With HSE06, we obtain for SrAuGa₃ in I4mm a formation energy per atom of -0.5 eV per atom.